First-principles data

DFT-LDA gives C16H8F4I2N2O2 (P-1, no. 2) an electron band mass of 1.61 m0.
HSE predicts that chalcopyrite CuAlSe2 (I-42d) (-1% uniaxial strain along [001]) has an electron band mass of 0.16 m0.